Computed values

monoclinic ZrO$_2$, N-Ca pair (N$_{O}$–Ca$_{Zr}$), charge +2, spin 1/2, on the O site with 3 Zr at a mean 2.09 Å, about C1 symmetry, nucleus: Zr with 7 O at 2.04 to 2.32 Å, 3.12 Å from the atom with the most spin
functional: r²SCAN on HSE06 geometries
remark: the isotropic part lacks core polarization; in a test radical the isotropic part was over 25% off the all-electron value
axial ⁹¹Zr hyperfine coupling b (A∥ = a + 2b): -2.28 MHz